Simulation summary

Formula  Space group  Case  Functional  Result  lab value
InGeTe3  P-31m  -0.5% biaxial strain in the (0001) plane  HSE  computed min. direct gap 1.127 eV  -
ordered ZrRhSb$_{0.25}$As$_{0.75}$  P-43m, cubic  uniaxially strained by -1.5% along [001]  HSE  computed min. direct gap 1.690 eV; hole effective mass m$_h$* harmonically averaged over directions 0.338 m₀; E$_{strain}$ 2.198 meV per atom; σ (uniaxial, tension positive) -2.412 GPa  -
Ag$_3$GeF$_7$  R3m, rhombohedral  +3% strain along [11-20], no Poisson relaxation  GGA-PBEsol  computed min. direct gap 0.705 eV  -
Cd3Hg2ZnS6  P3m1  -  HSEsol  computed min. direct gap 1.212 eV  -
AuZnRbTe$_2$  Cmme, orthorhombic  (010) plane strained biaxially by +2.4%  HSE  computed min. direct gap 2.483 eV; E$_{strain}$ 3.201 meV per atom; average in-plane stress (tensile positive) 0.639 GPa  -
AlGa$_5$YN$_7$  R3m, rhombohedral  -  r²SCAN  computed min. direct gap 1.258 eV  -
SrPbH2O2ClBr  P3m1  -0.8% uniaxial strain along [11-20]  HSE  computed min. direct gap 4.782 eV; hole effective mass m$_h$* harmonically averaged over directions 1.768 m₀; E$_{strain}$ 0.210 meV per atom; σ (uniaxial, tension positive) -0.350 GPa  -
Ga$_5$InBN$_7$  R3m, rhombohedral  -  GW (G₀W₀@HSE06)  computed min. direct gap 2.007 eV  -
PtSnTi$_2$S$_8$  P3m1, trigonal  -2.4% biaxial strain in (0001), no Poisson relaxation  GW (G₀W₀@HSE06)  computed min. direct gap 1.542 eV  -
PtNiO$_4$  P-3m1, trigonal  -  SCAN0  computed min. direct gap 2.529 eV  -
C$_{12}$H$_{24}$N$_2$S$_2$  P-1, triclinic  4.5 GPa  GW (G₀W₀@r2SCAN)  computed min. direct gap 4.095 eV  -
chalcopyrite GaCuS$_2$  -  uniaxially strained by +0.75% along [100]  GW (G₀W₀@r2SCAN)  computed min. direct gap 1.664 eV  unstrained GaCuS2 (I-42d): band gap = 2.43 eV
MgNaSb  P4/nmm, tetragonal  +2% strain along [110], no Poisson relaxation  LAK  computed min. direct gap 1.670 eV  -
SnSeO  P3$_1$, trigonal  -  HSE  computed min. direct gap 2.357 eV  -
C$_5$H$_8$Te$_3$  C2/c, monoclinic  -  evGW0@r2SCAN  computed min. direct gap 2.471 eV  -
pyrochlore Zr$_2$Y$_2$O$_7$  -  -  HSE  computed min. direct gap 4.527 eV  -